Calculated properties

Calculations on the gas-phase Cp protonolysis RuEtCp(CO)2 + HBr → Ru(C2H5)Br(CO)2 + CpH with ωB97X-D3(BJ) yield a ΔrS(298 K, 1 bar) of 40.6 J/(mol K) and a ZPE correction to ΔH_rxn of 6.0 kJ/mol.
Calculations on the exchange reaction BBr3(g) + AlI3(g) → BBr2I(g) + AlBrI2(g) with ωB97X-D3(BJ) yield a ΔrS(298 K, 1 bar) of 19.6 J/(mol K) and a ZPE correction to ΔH_rxn of -0.4 kJ/mol.